DFT results

| Formula | Theory | Remark | Activation energy from the adsorbed reactant [eV] | Transition-state energy relative to the gas-phase reactant [eV] |
|---|---|---|---|---|
| C<sub>2</sub>H<sub>2</sub>(ads) → CHC(ads) + H(ads) on the Ru(0001) surface | r²SCAN+rVV10//rev-vdW-DF2 | the same calculation in rev-vdW-DF2 missed its lab check | 0.65 | -2.85 |